the dissociation of adsorbed SiCl₃CH₃ into adsorbed SiCl₂CH₃ and Cl on Cu(111) was studied in RPBE//rev-vdW-DF2, where its ETS − E(gas-phase reactant) equals 1.69 eV.
Within ωB97M-V//ωB97X-D3(BJ), the gas-phase dissociation GeMeF2⁺ → GeMeF⁺ + F (remark: not checked against measurements) is found to have an energy of dissociation at 0 K of 4.57 eV.
Within DD-PBE0 on HSE06 geometries, a vacancy of O next to a vacancy of O in hexagonal La2O3 (P-3m1) (charge -3, spin 3/2, on the O site with 4 La at a mean 2.39 Å and the O site with 4 La at a mean 2.39 Å, about C2h symmetry, nucleus: La with 5 O at 2.40 to 2.90 Å, with the most spin, mean of 2 alike) (remark: the ground state is unsure) is found to have a N↑ − N↓ in the atom's Voronoi cell of 0.540 electrons.
Within RPBE on rescaled r2SCAN geometries, a suspended (110)-oriented film, 1.05 nm in thickness, of cubic ruthenium aluminide (Pm3̄m) (5 atomic layers, with 7.9 F atoms/nm² adsorbed in an ordered layer on the top face) (remark: not checked against measurements) is found to have an adsorption energy per F atom relative to ½ F₂ (negative = bound, no ZPE) of -3.26 eV.